{"compound": "single oxygen vacancy near the interface between (100)-oriented orthorhombic HfO2 and the amorphous SiO2 beneath it", "system": "1.9 Å into the amorphous SiO2 from interface 1, total charge 0, reaction: Si-Si + H2O → Si-OH + H-Si", "method": "r2SCAN", "remark": "one path at one site in one model; the bonds that change differ from those named; not checked against measurements", "activation barrier in the forward direction [eV]": 2.18, "ETS − EFS [eV]": 1.71, "EFS − EIS [eV]": 0.47}
{"compound": "reaction Mo(CH2CHCH2)Cp(CO)2* → MoCp(CO)2* + CH2CHCH2* on Mo(110) precovered with 9.1 NH per nm²", "system": "periodic surface cell of 1.75 square nanometres", "method": "rev-vdW-DF2", "remark": "this method missed its lab check on clean surfaces' barriers; the layer has a lower arrangement that the search missed; the layer rearranges into a higher form than its reference, and a lower one may exist; the barrier may be far too high, as the top wasn't joined to the reactant; no saddle, as the path falls straight to the products", "peak energy of the proposed reaction pathway with respect to the adsorbed reactant [eV]": 0.26, "energy of the highest point on the proposed path relative to the gas-phase reactant [eV]": -2.77}
{"compound": "amorphous In-Ga-Zn oxide (In:Ga:Zn = 3:2:1)", "system": "O atom (of a hydroxyl; neighbours In at 2.21 Å (which has 6 O), In at 2.22 Å (5 O), In at 2.55 Å (4 O); H at 0.969 Å; 0.97 Å from the defect) at interstitial H (charge -1; as a hydroxyl; nearest metals In at 2.6 Å, Ga at 2.6 Å, In at 2.6 Å, In at 2.6 Å and Ga at 2.9 Å)", "method": "LAK on r2SCAN geometries", "remark": "such values missed their lab check; a learned potential made the glass; it may ionize in a larger cell; metals trap two of the electrons, and in HSE06 such forms are almost never as stable as charge +1", "electric quadrupole coupling constant C_Q of the O-17 nucleus [MHz]": -7.08, "asymmetry parameter η of the electric field gradient tensor": 0.11}
{"compound": "amorphous 1:3:6 indium-gallium-zinc oxide", "system": "Zn atom (bonded to 3 O; to 4 O without the defect; 1.70 Å from the defect) at an O vacancy with one H 2.3 Å away (charge -1; as H on metal; the missing O was bonded to 1 Ga and 3 Zn; the metals nearest to the vacant site are Ga at 1.5 Å, Zn at 1.7 Å, Zn at 1.7 Å, Zn at 2.6 Å and In at 3.4 Å)", "method": "r2SCAN", "remark": "such values missed their lab check; a learned potential made the glass; metals trap two of the electrons, and in HSE06 such forms are almost never as stable as charge +1", "QCC C_Q for Zn-67 [MHz]": 12.8, "asymmetry parameter η of the electric field gradient tensor": 0.71}
{"compound": "clean GaAs(001)-c(4×4)β", "system": "reaction Bi(CH3)3(g) → Bi(CH3)2* + CH3* (dissociative adsorption) at the two atoms of one dimer (bare As and bare As), the dimer is the middle one of its block, 1.28 nm² cell", "method": "transition-state theory on r2SCAN+rVV10", "remark": "this method missed its lab check on barriers", "log10 of the number of barrier crossings per second per free site from the gas at 1 Torr, 400 °C": -9.5, "log10 of the number of barrier crossings per second per free site from the gas at 1 Torr, 550 °C": -7.3, "log10 of the number of barrier crossings per second per free site from the gas at 1 Torr, 700 °C": -5.8, "log10 of the rate constant in s⁻¹ from the adsorbed state at 400 °C": -1.0, "log10 of the rate constant in s⁻¹ from the adsorbed state at 550 °C": 1.6, "log10 of the rate constant in s⁻¹ from the adsorbed state at 700 °C": 3.4}
{"compound": "beta-Ga2O3", "space_group": "C2/m", "system": "Cd on Ga's site, octahedral Ga site, charge -1, no free-carrier scattering, 1e20 defects/cm³", "method": "HSE06 (partly with r2SCAN force constants) + T-matrix and Boltzmann transport", "remark": "the same calculation in r2SCAN missed its lab check on dopants that give free carriers; the defect's scattering is probably a little low; the longest shear waves are probably too slow", "mean phonon-defect scattering rate τ⁻¹ at a frequency of 1 THz [ns⁻¹]": 0.23}
{"compound": "SiH3CH3 on Ru/Si-terminated CsCl-type RuSi(110) precovered with 7.2 Cl atoms per square nanometre", "system": "periodic surface cell of 0.97 square nanometres", "method": "rev-vdW-DF2", "remark": "this method missed its lab check on clean surfaces; the layer rearranges into a higher form than its reference, and a lower one may exist", "adsorption energy (negative values indicate binding) [eV]": -1.01}
{"compound": "gaseous InF3(SMe2)", "system": "name: (dimethyl sulfide)trifluoroindium", "method": "G0W0@ωB97X-D3(BJ)//ωB97X-D3(BJ)", "remark": "not checked against measurements", "negative of the energy of occupied level 14 relative to vacuum, counted from the highest, degenerate levels grouped [eV]": 25.2, "negative of the energy of occupied level 15 relative to vacuum, counted from the highest, degenerate levels grouped [eV]": 26.8, "negative of the energy of occupied level 16 relative to vacuum, counted from the highest, degenerate levels grouped [eV]": 34.5}
{"compound": "reaction 1/2 [Cu(iPr-amd)]2(g) + 2 Al(CH3)3(g) → CuAl(s) + Al(iPr-amd)(CH3)2(g) + 4 CH3(g)", "system": "iPr-amd: N,N'-diisopropylacetamidinate", "method": "ωB97M-V with measured sublimation enthalpies and rev-vdW-DF2's formation energy of the solid", "remark": "this method missed its lab check", "reaction enthalpy at 298 K [eV]": 4.55}
{"compound": "O interstitial near the o-Hf0.5Zr0.5O2(100)/a-SiO2 interface", "system": "d = 1.2 Å into a-SiO2 (interface 1), coordination 1 O + 1 Si for charge +2 and 1 Hf + 1 Si for charge -2", "method": "HSE06", "remark": "one site in one model; the defect moves or rebonds away from this site; its depth differs with its charge", "net spin moment of the cell at charge +1 [μ_B]": 1, "O–O bond length, the shortest bond of the O atom, in charge state +1 [Å]": 1.322, "Q(O) from IAO analysis, charge state +1 [e]": -0.16, "maximum on-site spin moment from Hirshfeld partitioning, on O, charge state +1 [μ_B]": 0.69}
{"compound": "transition state in the aqueous oxidation of the Si-H bond of Si(OSiH3)3-H (a cluster model of silicon's native oxide) by Br2", "system": "3 further explicit waters, etchant at 1 mol/L, one-step oxidation; at this point: Si-O forms, H-Br forms, Si-H breaks and Br-Br breaks", "method": "B3LYP-D4/C-PCM", "Si–H distance to the leaving group [Å]": 1.492, "imaginary frequency magnitude [cm-1]": 93, "length of the forming Si–O bond [Å]": 2.256, "angle of the bond being formed to the leaving-group bond [degrees]": 74}
{"compound": "gaseous LaH(iPr)2", "system": "name: hydridodiisopropyllanthanum", "method": "ωB97M-V//ωB97X-D3(BJ)", "ΔE for cation relaxation from the neutral equilibrium structure [eV]": -0.80, "ΔE_relax of the anion (neutral geometry → rearranged minimum) [eV]": -0.18}
{"compound": "Mn-doped layered hexagonal ZnO (25% of cation sites, layers held flat)", "system": "zero external stress, random alloy modelled by one Zn36Mn12O48 SQS", "method": "HSE06 on r2SCAN+rVV10 geometries", "remark": "this method missed its lab check; a structure has almost no gap, so the k-mesh may be too coarse", "computed band gap (counting any defect levels) [eV]": 0.89}
{"compound": "Mo2C", "space_group": "Pbcn", "system": "manganese-for-carbon substitution", "method": "r2SCAN", "remark": "not checked against measurements", "dissolution energy of Mn with bulk Mn and diamond as reference states [eV]": 4.68}
{"compound": "dissociation of adsorbed Ru(acac)3 into adsorbed Ru(CH3C(O)CHC(CH2)O)(acac)2 and adsorbed H on Ru(10-11)", "system": "acac: acetylacetonate", "method": "rev-vdW-DF2", "remark": "this method missed its lab check; close to its periodic image, so may depend on the cell's size", "activation energy from the adsorbed reactant [eV]": 0.08}
{"compound": "α-alumina", "space_group": "R-3c, #167", "system": "C_Al–Ca_Al pair, charge -3, spin 1/2, about C1 symmetry, nucleus: Al with 3 O at 1.77 to 1.86 Å and 1 C at 2.04 Å, 2.04 Å from the atom with the most spin", "method": "r2SCAN on HSE06 geometries", "remark": "the sign means little, as η is near 1", "²⁷Al CQ [MHz]": 5.98}